According to r2SCAN meta-GGA, the 13 O atoms (those within 4 Å of the defect) at interstitial H (charge -1; as H on metal; nearest metals In at 1.8 Å, In at 1.8 Å, Ga at 2.7 Å, Ga at 3.1 Å and In at 3.2 Å) in am-InGaZnO4 (remark: not checked against measurements; a learned potential made the glass; usually not the lowest form at this charge; without the cell's charged background, about 0.2 eV higher per unit of positive charge) has a mean initial-state chemical shift in O 1s binding energy with respect to the same sites in the defect-free host of -0.06 eV. At the r2SCAN ΔSCF on r2SCAN+rVV10 geometries level, a C atom (in C8H14HfNO; bonded to 3 H and N; one of 2 alike) of the adsorbed product of the step O-Hf(C5H5)(NMe2)2* + MeOH → O-Hf(C5H5)(NMe2)(OMe)* + HNMe2 (earlier: HfCp(NMe2)3 binds at O-H and loses NMe2 as HNMe2) on (101)-oriented α-cristobalite SiO2 with a single-silanol surface concentration of 4.9 × 10¹⁴ cm⁻² (surface concentration Γ = 0.61 nm⁻²) (remark: not checked against measurements; the product may have lower forms) shows a BE(C 1s) − BE(C 1s of C bound to 3 H and one N in gas-phase HfCp(NMe2)3) of 0.13 eV, a C 1s XPS binding energy shift due to initial-state effects, relative to C attached to 3 H and N in HfCp(NMe2)3 precursor vapor of 0.66 eV and a final-state contribution to the C 1s core-level shift relative to C bonded to 3 H and N in gas-phase HfCp(NMe2)3 of -0.53 eV.